Calculated properties

Ir4ZnGa3 (R-3m) was studied in PET-OMat-S (machine-learned potential) (remark: without LO-TO splitting), where its top zone-centre optical mode equals 212 1/cm.